MoO2Br2(ads) on Br-precovered Mo(321) with an Br areal density of 6.3 × 10^14 cm⁻², A = 1.11 nm² by rev-vdW-DF2 (remark: the layer rearranges into a higher form than its reference, and a lower one may exist) => net Bader charge on the adsorbate -1.90 e, work function change on adsorption 0.30 eV, highest harmonic wavenumber of the adsorbate 551 cm-1
RuOF4 adsorbed on Ru(0001) precovered with 7.9 NH per nm², 1.02 nm² cell by rev-vdW-DF2 (remark: the layer rearranges into a higher form than its reference, and a lower one may exist) => net Bader charge on the adsorbate -1.89 e, work function change on adsorption 1.56 eV, highest harmonic wavenumber of the adsorbate 561 cm-1
RhH(CO)4 adsorbed on Rh(111) precovered with 6.0 CO per nm², 1.01 nm² cell by rev-vdW-DF2 (remark: a ligand is bound by another atom than usual; an adsorbed state may be short-lived; it may split as it lands) => net Bader charge on the adsorbate -0.42 e, work function change on adsorption -0.36 eV, highest harmonic wavenumber of the adsorbate 2069 cm-1
CH3CH2I on Ir(111) with 2.5 Me-amd nm⁻² preadsorbed, 1.61 nm² cell, Me-amd: N,N'-dimethylacetamidinate by rev-vdW-DF2 => net Bader charge on the adsorbate 0.16 e, work function change on adsorption -0.16 eV, highest harmonic wavenumber of the adsorbate 3048 cm-1